Simulation summary

polar orthorhombic Hf0.5Zr0.5O2 (space group 29) with cation-site Ba at 3.12% and compensating O vacancies on 1.56% of the O sublattice, (111) film at -1% biaxial strain, one quasi-random Zr16Hf15BaO63 cell by r2SCAN+rVV10 → mean Bader charge of Ba 1.52 e